{"formula": "gas-phase silyl group transfer between IrCl(CO)₃ and Si₂Cl₆ producing Ir(SiCl₃)(CO)₃ and SiCl₄", "xc": "r²SCAN-D4//ωB97X-D3(BJ)", "remark": "not checked against measurements", "ΔH_TS (298 K, singlet, step 2 of 2, vs. separated reactants) [kJ mol⁻¹]": -10.3}
{"formula": "gas-phase addition of BCl₃ to Ta((CH₃)₃CN)(N(CH₃)₂)3 giving Ta(BCl₂NC(CH₃)₃)(N(CH₃)₂)3Cl", "xc": "ωB97M-V//ωB97X-D3(BJ)", "remark": "not checked against measurements; a lower saddle may exist", "ΔH_TS (298 K, singlet, step 1 of 2, vs. separated reactants) [kJ mol⁻¹]": -11.4}
{"formula": "protolytic elimination of HF from IrF₅I + HI to form IrF₄I₂ in the gas phase", "xc": "r²SCAN-D4//ωB97X-D3(BJ)", "remark": "the same calculation in ωB97M-V missed its lab check on activation energies; strong spin-orbit coupling is left out", "quartet-path TS enthalpy at 298 K, elementary step 1 of 2, from separated reactants [kJ mol⁻¹]": 29.1}
{"formula": "vapor-phase conversion of RuOF₄ and Al(CH₃)₂Cl into RuOClF₃ and Al(CH₃)₂F by exchange of ligands", "xc": "PW6B95-D3(BJ)//ωB97X-D3(BJ)", "remark": "not checked against measurements", "ΔH_TS (298 K, singlet, step 2 of 2, vs. separated reactants) [kJ mol⁻¹]": -90.3}
{"formula": "gas-phase reaction MoH2Cp2 + Si(CH3)(OSiH3)3 → MoH2(CH3)Cp + Si(OSiH3)3(cyclo[CHCHCHCHCH])", "case": "second reactant: a molecular model of a methyl; surface modeled: a low-k organosilicate", "xc": "ωB97M-V//ωB97X-D3(BJ)", "remark": "not checked against measurements", "ΔH_TS (298 K, singlet, step 1 of 2, vs. separated reactants) [kJ mol⁻¹]": 327.6}
{"formula": "insertion WF₆(g) + GeH₂(g) → W(GeH₂F)F₅(g)", "xc": "r²SCAN-D4//ωB97X-D3(BJ) (ωB97X-V for some structures)", "remark": "the same calculation in ωB97M-V missed its lab check on activation energies", "ΔH_TS (298 K, singlet, step 2 of 2, vs. separated reactants) [kJ mol⁻¹]": -63.3}
{"formula": "oxidative addition reaction CoH(PF₃)₃ + H₂ → CoH₃(PF₃)₃ in the gas phase", "xc": "PBE0-D3(BJ)//ωB97X-D3(BJ)", "remark": "the same calculation in ωB97M-V missed its lab check on activation energies", "ΔH_TS (298 K, singlet, step 2 of 2, vs. separated reactants) [kJ mol⁻¹]": -77.5}
{"formula": "the gas-phase ligand exchange Nb(CH3)3Cl2 + BH3 → NbH(CH3)2Cl2 + BH2CH3", "xc": "r²SCAN-D4//ωB97X-D3(BJ)", "remark": "not checked against measurements; part of the path wasn't followed, so the barrier may be higher", "enthalpy of the singlet transition state relative to the separated reactants at 298 K [kJ mol⁻¹]": 17.9}
{"formula": "the gas-phase ligand exchange ZrCl4 + SiF4 → ZrCl3F + SiClF3", "xc": "CCSD(T)//ωB97X-D3(BJ)", "remark": "not checked against measurements; part of the path wasn't followed, so the barrier may be higher; its basis overbinds saddles with such heavy atoms, so the barrier is probably too low", "enthalpy of the singlet transition state relative to the separated reactants at 298 K [kJ mol⁻¹]": 76.0}
{"formula": "the gas-phase ligand exchange Ti(CH3)Cl3 + Al(C2H5)3 → Ti(C2H5)Cl3 + Al(C2H5)2(CH3)", "xc": "PW6B95-D3(BJ)//ωB97X-D3(BJ)", "remark": "not checked against measurements", "ΔH_TS (298 K, singlet, step 1 of 2, vs. separated reactants) [kJ mol⁻¹]": -0.1}
{"formula": "gas-phase ligand exchange Ir(acac)(cod) + Al(CH3)3 → Ir(CH3)(cod) + Al(acac)(CH3)2", "case": "acac: acetylacetonate, cod: 1,5-cyclooctadiene", "xc": "r²SCAN-D4//ωB97X-D3(BJ)", "remark": "not checked against measurements; a lower saddle may exist", "ΔH_TS (298 K, singlet, step 1 of 2, vs. separated reactants) [kJ mol⁻¹]": -50.5}
{"formula": "protolytic elimination of HCl from Nb(OH)₃Cl₂ + H₂O to form Nb(OH)₄Cl in the gas phase", "xc": "PBE0-D3(BJ)//ωB97X-D3(BJ)", "remark": "the same calculation in ωB97M-V missed its lab check on activation energies; DFT didn't confirm the whole path", "ΔH_TS (298 K, singlet, step 1 of 2, vs. separated reactants) [kJ mol⁻¹]": -7.0}
{"formula": "vapor-phase conversion of MoO₂I₂ and TiCl₄ into MoO₂ClI and TiCl₃I by exchange of ligands", "xc": "PBE0-D3(BJ)//ωB97X-D3(BJ)", "remark": "not checked against measurements", "ΔH_TS (298 K, singlet, step 1 of 2, vs. separated reactants) [kJ mol⁻¹]": 12.9}